Calculations on Co(PF₃)(ads) on CoSi₂(111) with Si termination with RPBE//rev-vdW-DF2 (remark: the same calculation in rev-vdW-DF2 missed its lab check) yield a formation energy (reference phases: Co(s), HF(g), PH₃(g), H₂(g)) of -2.70 eV.
Calculations on the gas-phase abstraction Al(CH3)2Cl + SiCl3 → Al(CH3)2 + SiCl4 with PW6B95-D3(BJ) on a saddle from the learned potential OrbMol-v2 (remark: not checked against measurements; DFT didn't confirm this saddle) yield an electronic energy of the doublet transition state relative to the separated reactants of -2.5 kJ/mol.
With transition-state theory on ωB97M-V//r²SCAN+rVV10, we obtain for MoOCl4 adsorbed on amorphous SiO2 with 4.1 OH per nm² (1.45 nm² cell) (remark: not checked against measurements; one patch of a glass that a learned potential made; the slab has a lower form) an Arrhenius parameter E_a of molecular desorption at 250 °C of 0.89 eV, a 150 °C rate constant for desorption as the intact molecule, as log10(k/s⁻¹) of 6.8, a 250 °C rate constant for desorption as the intact molecule, as log10(k/s⁻¹) of 8.9, a 350 °C rate constant for desorption as the intact molecule, as log10(k/s⁻¹) of 10.2 and a 450 °C rate constant for desorption as the intact molecule, as log10(k/s⁻¹) of 11.2.
With hybrid DFT (HSE06), we obtain for an Al–vacancy defect pair (Al_Zn–V_Zn) in zincite (ZnO) (charge +1, spin 1, about Cs symmetry, nucleus: O with 3 Zn at 1.89 to 1.91 Å, 3.47 Å from the atom with the most spin) a p-orbital spin population in the atom's PAW sphere of 0.043 electrons.